Computed values

With DD-PBE0 on HSE06 geometries, we obtain for interstitial Mo (Mo(i)) in 4H-carborundum (4H polytype, charge +1, spin 1/2, about C3v symmetry, nucleus: Si with 4 C at 1.83 to 1.88 Å, 3.99 Å from the atom with the most spin, mean of 3 alike) (remark: the isotropic part lacks core polarization) an isotropic ²⁹Si hyperfine coupling a of 3.29 MHz and an axial ²⁹Si hyperfine coupling b (A∥ = a + 2b) of -0.28 MHz.
With r2SCAN on HSE06 geometries, we obtain for an Au–Sb defect pair (AuSi–SbSi) in Si (elemental silicon) (charge -1, spin 1/2, about Cs symmetry, nucleus: Si with 4 Si at 2.36 to 2.37 Å, 3.8 Å from the atom with the most spin, mean of 2 alike) (remark: the isotropic part lacks core polarization) an isotropic ²⁹Si hyperfine coupling a of -23.9 MHz and an axial ²⁹Si hyperfine coupling b (A∥ = a + 2b) of -3.49 MHz.